Calculated properties

| Compound | Case | Theory | Shortest Si–Mo bond length between adsorbate and surface [Å] | Minimum Si-Si bond length between adsorbate and surface [Å] | Shortest H–Si bond length between adsorbate and surface [Å] | Largest Cl-Si bond length inside the adsorbate [Å] | Adsorbate Si–H bond length [Å] |
|---|---|---|---|---|---|---|---|
| adsorbed SiHCl<sub>2</sub> on the Si-terminated tetragonal-phase MoSi<sub>2</sub>(112) slab with a preadsorbed C<sub>6</sub>H<sub>6</sub> coverage of 1.8 nm⁻² | lateral cell area: 1.65 nm² | rev-vdW-DF2 | 2.46 | 2.64 | 1.77 | 2.12 | 1.67 |